DFT results

Formula; Space group; Method; Result
LaMg6Ga2(113) slab; P4/mmm; DFT (r2SCAN); WF 3.76 eV
ZrTi2Ga5; I4/mmm; r2SCAN+rVV10; bulk modulus 120 GPa
ordered Sn0.5Si0.5S2; I-4; DFT (r2SCAN); "mass density 2.98 g/cm³; formation energy with respect to competing phases 33 meV/atom; cohesive energy 3.88 eV/atom"
Ag2MgGeSe4; I-4; r2SCAN, of the electrons alone, at long wavelengths; "refractive index 2.674; double refraction 0.027"